Calculated properties

La5Cu4Zn [P4/mmm], (101) surface, 10.6 Å film by HSE06 => electron work function 2.99 eV
Nb3GaC2 [P63/mmc], Sc substituting for Nb (3-fold site), 1 in 24 by optB88-vdW (remark: doubtful: it includes the strain energy of another functional's geometry) => substitution energy -0.68 eV
CoPtCu (100) surface [I4mm], t_film = 4.0 Å by r2SCAN => electronic DOS in a window of about ±0.2 eV centered on the Fermi energy 0.628 states/eV per atom, spin polarisation in the vicinity of the Fermi level -42.36 %, max. atomic spin moment m_s 2.233 μ_B
cubic hafnium(IV) nitride, Pt at the Hf position, 1 of 12 replaced by r2SCAN (remark: doubtful) => substitution energy 7.63 eV
Mg₂Zr₂Zn [I4/mmm] by MACE-MPA-0 (machine-learned potential) => V/N 20.6 Å³ per atom
Li6P2Te7Se [Pm] by LDA (remark: doubtful: it includes the strain energy of another functional's geometry) => formation enthalpy -0.47 eV/atom
Pb4SSe3 [Imm2], neutral S vacancy, 32-atom cell, from the pure elements by LDA (remark: doubtful: it includes the strain energy of another functional's geometry) => E_form 2.45 eV
GdCu (110) surface [Pm3̄m], t_film = 7.3 Å by r2SCAN => electron work function 3.22 eV
ordered Cd₀.₂₅Hg₀.₇₅Te (112̄0) surface [R3m], t_film = 6.9 Å by LDA => conduction band minimum below the vacuum level 3.98 eV
ScAsTe, (010)-cut slab, roughly 8 angstroms thick, using the ordered phase's crystallographic axes, outermost arsenic atoms replaced by bismuth by r2SCAN => electron work function 4.50 eV
ordered AlP₀.₆As₀.₄ (010) surface [Cm], t_film = 3.9 Å by r2SCAN => surface energy 0.76 J m-2
Sc2IrCo [Fm-3m], (110) surface, 6.7 Å film by r2SCAN => electron work function 4.14 eV
L12 AuCu3 [Pm-3m] by HISS => electronic DOS in a window of about ±0.4 eV centered on the Fermi energy 0.210 states/eV per atom
ErPd₂Sn, (110)-cut slab, roughly 9 Å in thickness, outermost Er sites occupied by Y by PBEsol => max. atomic spin moment m_s 2.566 μ_B
La₂ScIr₄Ga₃ [C222], Ag at the Ir position (site 3 of 3), 1 of 12 replaced by r2SCAN => electronic DOS in a window of about ±0.4 eV centered on the Fermi energy 0.531 states/eV per atom
InGa₅AlP₇ [Imm2], Cd at the Ga position (site 3 of 5), 1 of 10 replaced by r2SCAN => calculated widest DOS gap near the Fermi level E_F 1.408 eV, calculated gap between the highest occupied and lowest unoccupied levels 0.000 eV